monoclinic La$_{2}$GdB$_{10}$O$_{19}$ (space group C2) / r²SCAN / magnetisation μ$_{0M}$: 0.28 T
rhombohedral Hf$_{2}$ZrZn$_{9}$ (space group R$\bar{3}$m) / r²SCAN / magnetisation μ$_{0M}$: 0.097 T / spin polarization at the Fermi level: -37 %
orthorhombic ScZnIn (space group Imm2) / r²SCAN / magnetisation μ$_{0M}$: 0.025 T / spin polarization at the Fermi level: 17 %
Cr23C6-type Fe$_{23}$B$_{6}$ / r²SCAN / magnetisation μ$_{0M}$: 2.21 T / spin polarization at the Fermi level: -37 %; vs lab value: saturation magnetisation = 1.7 T (298 K)